Computed values

orthorhombic copper phosphide Cu5P in Cmmm
functional: r2SCAN meta-GGA
states at the Fermi level per eV per atom of its element (Cu 3d): 0.12
states at the Fermi level per eV per atom of its element (P 3p): 0.55

Pd9AgZn2 in P4/mmm
functional: r2SCAN meta-GGA
states at the Fermi level per eV per atom of its element (Pd 4d): 1.10
states at the Fermi level per eV per atom of its element (Ag 4d): 0.064
states at the Fermi level per eV per atom of its element (Zn 3d): 0.008

cubic intermetallic ScFeNiAl in F-43m
functional: r2SCAN meta-GGA
states at the Fermi level per eV per atom of its element (Sc 3d): 0.38
states at the Fermi level per eV per atom of its element (Fe 3d): 0.93
states at the Fermi level per eV per atom of its element (Ni 3d): 0.34
states at the Fermi level per eV per atom of its element (Al 3p): 0.28

monoclinic intermetallic Cu2Ag3Au8 in P2/m
functional: r2SCAN meta-GGA
states at the Fermi level per eV per atom of its element (Cu 3d): 0.10
states at the Fermi level per eV per atom of its element (Ag 4d): 0.045
states at the Fermi level per eV per atom of its element (Au 5d): 0.070

hexagonal titanium chromium phosphide TiCr6P4 in P-6m2
functional: r2SCAN meta-GGA
states at the Fermi level per eV per atom of its element (Ti 3d): 0.61
states at the Fermi level per eV per atom of its element (Cr 3d): 0.53
states at the Fermi level per eV per atom of its element (P 3p): 0.092

MgPdCu in Cm
functional: r2SCAN meta-GGA
states at the Fermi level per eV per atom of its element (Pd 4d): 0.11
states at the Fermi level per eV per atom of its element (Cu 3d): 0.062

CaCr2Al9 in P6/mmm
functional: r2SCAN meta-GGA
states at the Fermi level per eV per atom of its element (Ca 3d): 0.25
states at the Fermi level per eV per atom of its element (Cr 3d): 0.69
states at the Fermi level per eV per atom of its element (Al 3p): 0.17

tetragonal nickel zinc selenide Ni5ZnSe in P4/mmm
functional: r2SCAN meta-GGA
states at the Fermi level per eV per atom of its element (Ni 3d): 0.37
states at the Fermi level per eV per atom of its element (Zn 3d): 0.004
states at the Fermi level per eV per atom of its element (Se 4p): 0.12

V4GaSnN2 in P-6m2
functional: r2SCAN meta-GGA
states at the Fermi level per eV per atom of its element (V 3d): 0.86
states at the Fermi level per eV per atom of its element (Ga 4s): 0.012
states at the Fermi level per eV per atom of its element (Ga 4p): 0.14
states at the Fermi level per eV per atom of its element (Sn 5s): 0.018
states at the Fermi level per eV per atom of its element (Sn 5p): 0.15
states at the Fermi level per eV per atom of its element (N 2p): 0.11

orthorhombic intermetallic Ca2Mg2Zn in Cmc21
functional: r2SCAN meta-GGA
states at the Fermi level per eV per atom of its element (Ca 3d): 0.67
states at the Fermi level per eV per atom of its element (Zn 3d): 0.005

rhombohedral intermetallic Ca3Ni2Pt7 in R-3m
functional: r2SCAN meta-GGA
states at the Fermi level per eV per atom of its element (Ca 3d): 0.11
states at the Fermi level per eV per atom of its element (Ni 3d): 0.62
states at the Fermi level per eV per atom of its element (Pt 5d): 0.41

Ca2RhPdZn in Imm2
functional: r2SCAN meta-GGA
states at the Fermi level per eV per atom of its element (Ca 3d): 0.22
states at the Fermi level per eV per atom of its element (Rh 4d): 0.36
states at the Fermi level per eV per atom of its element (Pd 4d): 0.10
states at the Fermi level per eV per atom of its element (Zn 3d): 0.010

orthorhombic intermetallic Sc6Co5Ru in Immm
functional: r2SCAN meta-GGA
states at the Fermi level per eV per atom of its element (Sc 3d): 0.18
states at the Fermi level per eV per atom of its element (Co 3d): 0.17
states at the Fermi level per eV per atom of its element (Ru 4d): 0.17

Ca7Mg in Fm-3m
functional: r2SCAN meta-GGA
states at the Fermi level per eV per atom of its element (Ca 3d): 0.91

tetragonal MnSbO in P4/nmm
functional: r2SCAN+rVV10
states at the Fermi level per eV per atom of its element (Mn 3d): 0.21
states at the Fermi level per eV per atom of its element (Sb 5s): 0.039
states at the Fermi level per eV per atom of its element (Sb 5p): 0.37
states at the Fermi level per eV per atom of its element (O 2p): 0.12

tetragonal intermetallic RhIr2Cu in P4mm
functional: r2SCAN meta-GGA
states at the Fermi level per eV per atom of its element (Rh 4d): 0.79
states at the Fermi level per eV per atom of its element (Ir 5d): 0.76
states at the Fermi level per eV per atom of its element (Cu 3d): 0.25

monoclinic rhodium selenide RhSe4 in P21/c
functional: r2SCAN+rVV10
states at the Fermi level per eV per atom of its element (Rh 4d): 0.39
states at the Fermi level per eV per atom of its element (Se 4p): 0.50

cubic intermetallic MgZrNiCu in F-43m
functional: r2SCAN meta-GGA
states at the Fermi level per eV per atom of its element (Zr 4d): 1.45
states at the Fermi level per eV per atom of its element (Ni 3d): 0.64
states at the Fermi level per eV per atom of its element (Cu 3d): 0.20

monoclinic intermetallic La2Ni2Ru in C2/c
functional: r2SCAN meta-GGA
states at the Fermi level per eV per atom of its element (La 5d): 0.47
states at the Fermi level per eV per atom of its element (La 4f): 0.068
states at the Fermi level per eV per atom of its element (Ni 3d): 0.79
states at the Fermi level per eV per atom of its element (Ru 4d): 1.26

orthorhombic Sr5Ge2P6 in Pbam
functional: r2SCAN+rVV10
states at the Fermi level per eV per atom of its element (Sr 4d): 0.006
states at the Fermi level per eV per atom of its element (Ge 4s): 0.001
states at the Fermi level per eV per atom of its element (Ge 4p): 0.001
states at the Fermi level per eV per atom of its element (P 3p): 0.041

cubic intermetallic AgAuZnAl in F-43m
functional: r2SCAN meta-GGA
states at the Fermi level per eV per atom of its element (Ag 4d): 0.032
states at the Fermi level per eV per atom of its element (Au 5d): 0.047
states at the Fermi level per eV per atom of its element (Zn 3d): 0.005
states at the Fermi level per eV per atom of its element (Al 3p): 0.28

Ce2Ni12As7 in P-6
functional: r2SCAN meta-GGA
states at the Fermi level per eV per atom of its element (Ce 5d): 0.39
states at the Fermi level per eV per atom of its element (Ce 4f): 1.60
states at the Fermi level per eV per atom of its element (Ni 3d): 0.53
states at the Fermi level per eV per atom of its element (As 4s): 0.020
states at the Fermi level per eV per atom of its element (As 4p): 0.25

Ca2MgAu3Al4 in P-4m2
functional: r2SCAN meta-GGA
states at the Fermi level per eV per atom of its element (Ca 3d): 0.48
states at the Fermi level per eV per atom of its element (Au 5d): 0.10
states at the Fermi level per eV per atom of its element (Al 3p): 0.65

orthorhombic GeTe3 in Pmm2
functional: r2SCAN+rVV10
states at the Fermi level per eV per atom of its element (Ge 4s): 0.029
states at the Fermi level per eV per atom of its element (Ge 4p): 0.15
states at the Fermi level per eV per atom of its element (Te 5s): 0.026
states at the Fermi level per eV per atom of its element (Te 5p): 0.37

tetragonal intermetallic Mg2Ni2Zn in P4/mbm
functional: r2SCAN meta-GGA
states at the Fermi level per eV per atom of its element (Ni 3d): 0.81
states at the Fermi level per eV per atom of its element (Zn 3d): 0.016

PtIn3Ga3Ge2 in P-62m
functional: r2SCAN meta-GGA
states at the Fermi level per eV per atom of its element (Ge 4p): 0.35

Au3O4 in P21/c
functional: r2SCAN meta-GGA
states at the Fermi level per eV per atom of its element (Au 5d): 0.40
states at the Fermi level per eV per atom of its element (O 2p): 0.28

orthorhombic intermetallic Y2CuGa3 in Fmmm
functional: r2SCAN meta-GGA
states at the Fermi level per eV per atom of its element (Y 4d): 0.81
states at the Fermi level per eV per atom of its element (Cu 3d): 0.13
states at the Fermi level per eV per atom of its element (Ga 4s): 0.011
states at the Fermi level per eV per atom of its element (Ga 4p): 0.29

hexagonal yttrium manganese gallium germanide YMn6GaGe5 in P-6m2
functional: r2SCAN meta-GGA
states at the Fermi level per eV per atom of its element (Y 4d): 0.57
states at the Fermi level per eV per atom of its element (Mn 3d): 0.75
states at the Fermi level per eV per atom of its element (Ga 4s): 0.043
states at the Fermi level per eV per atom of its element (Ga 4p): 0.17
states at the Fermi level per eV per atom of its element (Ge 4s): 0.027
states at the Fermi level per eV per atom of its element (Ge 4p): 0.25

orthorhombic intermetallic CoSn4 in Fdd2
functional: r2SCAN meta-GGA
states at the Fermi level per eV per atom of its element (Co 3d): 0.76
states at the Fermi level per eV per atom of its element (Sn 5s): 0.050
states at the Fermi level per eV per atom of its element (Sn 5p): 0.36

orthorhombic Cs2CrBr2Cl4 in Fmmm
functional: r2SCAN+U+rVV10
states at the Fermi level per eV per atom of its element (Cr 3d): 0.65
states at the Fermi level per eV per atom of its element (Br 4p): 1.57
states at the Fermi level per eV per atom of its element (Cl 3p): 0.50

monoclinic intermetallic Sr2Au7Ga2 in C2/m
functional: r2SCAN meta-GGA
states at the Fermi level per eV per atom of its element (Sr 4d): 0.42
states at the Fermi level per eV per atom of its element (Au 5d): 0.090
states at the Fermi level per eV per atom of its element (Ga 4s): 0.086
states at the Fermi level per eV per atom of its element (Ga 4p): 0.69